First-principles data

| Formula | Symmetry | System | Functional | Remark | Result | experiment |
|---|---|---|---|---|---|---|
| Mn4CaSi2 | #136 | - | r²SCAN | - | average volume per atom 16.7 Å^3/atom | - |
| SnNi3La3 | #176 | - | r²SCAN | - | average volume per atom 24.5 Å^3/atom | - |
| Sr3HgO | Pm-3m | - | r2SCAN+rVV10 | - | modulus of rigidity (G) 22 GPa; Young's modulus E 57 GPa | - |
| SbPO2F6 | #2 | - | r2SCAN+rVV10 | - | net spin moment 0.00 μB/atom | - |
| HgRb6S4 | #186 | - | r2SCAN+rVV10 | - | density ρ 3.83 g cm⁻³; decomposition energy (negative if stable) -33 meV per atom; E_coh 2.79 eV atom⁻¹ | density = 3.8 g/cm³ (hexagonal) |
| TiZr3O8 | #2 | - | HSE | - | net spin moment 0.00 μB/atom | - |
| RhSc3O6 | #148 | magnesium incorporated on the scandium sublattice (Mg_Sc) | the study of a defect (r2SCAN, against HSE06's band edges, with one trapped carrier's self-interaction removed) | - | E_f(defect) at EF = (EV + EC)/2 for the most favorable chemical potentials -0.31 eV; E_form (lowest-energy defect site, midgap EF, growth conditions favouring the defect) -0.31 eV | - |
| (103)-oriented ThCr2Si2-type Ir2LaSi2 surface | - | - | r²SCAN | - | specific surface energy 1.56 J m⁻² | - |
| (001)-oriented AlScMgO4 surface | #10 | - | r2SCAN+rVV10 | - | E_vac − E_VBM 6.94 eV | - |
| ZnKAs | #194 | elements: metals | r2SCAN+rVV10 | - | lowest energy change on exchanging the positions of two dissimilar atoms 2.73 eV | - |
| AlCu2Ni3 | #99 | - | r²SCAN | - | compression modulus 187 GPa | - |
| scheelite-type scandium vanadate | - | magnesium incorporated on the scandium sublattice (Mg_Sc) | the study of a defect (r2SCAN, against HSE06's band edges) | - | formation energy of the dopant with the Fermi level at midgap 1.03 eV | - |
| Ir3Si5 | #14 | magnesium interstitial defect (Mg_i) | r2SCAN, against HSE06's band edges | - | donor ionization energy 0.53 eV; depth ΔE of the deepest defect level from the closer of Ec and Ev 0.53 eV | - |
| o-zirconium(IV) nitride | - | - | r2SCAN+rVV10 | - | net spin moment 0.00 μB/atom | - |
| SnAl2Ti5 | #139 | - | r²SCAN | the magnetic order is undecided | net spin moment 0.00 μB/atom | - |
| BaGa12O19 | P63/mmc | - | r²SCAN | - | net spin moment 0.00 μB/atom | - |